crystal	symmetry	case	functional	remark	295 K ordinary Hall coeff. (low field, B along a, − for electrons, + for holes) [×10⁻¹⁰ m³/C]	ordinary Hall coefficient R<sub>0</sub> in the low-field limit (T = 295 K, H ∥ c, negative for electrons) [×10⁻¹⁰ m³/C]	orientationally averaged weak-field ordinary Hall coefficient at 295 K [×10⁻¹⁰ m³/C]
beta-AgMgSb	P4/nmm	r2SCAN structure	r2SCAN + Boltzmann transport with a constant relaxation time	this method missed its lab check on Hall coefficients for a constant mean free path	16.0	4.11	12.0